Simulation summary

compound & space group & method & remark & ΔE$_f$ [eV per atom] & measured \\
\hline
NbV$_2$CrN$_4$ & Cmmm & MACE-MPA-0 (machine-learned potential) & - & -0.82 & - \\
MoN & F-43m & SevenNet-0 (machine-learned potential) & - & -0.17 & MoN (phase not stated): formation enthalpy = -17 kcal/mol, or -0.369 eV/atom \\
PbB2O4 & Cccm & SCAN & doubtful: it includes the strain energy of another functional's geometry & -2.20 & PbB2O4 (phase not stated): formation enthalpy = -1550 kJ/mol, or -2.295 eV/atom \\
GdNiO$_2$ & P4/mmm & r²SCAN & - & -2.40 & - \\
TiReTe$_4$ & Pmmn & PET-OMat-S (machine-learned potential) & doubtful: it includes the strain energy of another functional's geometry & -0.28 & - \\
MoRu4Ge3 & I4/mmm & GAM & - & -0.35 & - \\
ordered PbSe$_{0.4}$Te$_{0.6}$ & Immm & r²SCAN & - & -0.57 & - \\
Sn$_3$Cd$_2$S$_5$ & R3m & HSE & doubtful: it includes the strain energy of another functional's geometry & -0.46 & - \\
Cu$_3$Ge (copper germanide) & P6$_3$/mmc & AM05 & doubtful: it includes the strain energy of another functional's geometry & -0.05 & - \\
Pb$_2$Cd$_2$SeTe$_3$ & Pmm2 & PET-MAD-S 1.6 (machine-learned potential) & - & -0.50 & - \\
Ni$_6$SiC$_2$F$_6$ & P$\bar{3}$1m & r²SCAN+rVV10 & - & -0.87 & - \\
MoAl$_5$ & R32 & r²SCAN & - & -0.26 & - \\
C18H12Br4 & P-1 & LDA & doubtful: it includes the strain energy of another functional's geometry & 0.02 & - \\
NiAg$_2$Cu$_4$ & R3m & PET-OMat-S (machine-learned potential) & - & 0.12 & - \\
ordered Zn$_{0.5}$Mg$_{0.5}$Se & P1 & PET-OMAD-S (machine-learned potential) & - & -0.93 & - \\
Li$_2$CuCl$_3$ & I4/mmm & HSE & - & -1.44 & - \\